Computed values

crystal  symmetry  case  method  remark  surface energy [J/m²]
hexagonal Cu<sub>3</sub>Sn  P6<sub>3</sub>/mmc, hexagonal  (11-20) surface, film thickness 13.7 Å  r²SCAN+SOC  doubtful: it includes the strain energy of another functional's geometry  1.11
rhombohedral La<sub>2</sub>Sc<sub>3</sub>  R-3m, rhombohedral  (11-20) surface, film thickness 6.8 Å  HSE06  doubtful: it includes the strain energy of another functional's geometry  1.02
ZrTiSi2  Pmn21  (100) surface, 5.6 Å film  PBEsol  -  2.07
Sc3PdNi2  P4/mmm  (110) surface, 8.9 Å film  PET-OMat-S (machine-learned potential)  -  1.12